Compound  Space group  Case  Theory  Average volume per atom [Å³/atom]
In4GaAlAs6  P3m1  (0001) biaxial strain, ε = +1.6%  PET-OMAD-S (machine-learned potential)  27.0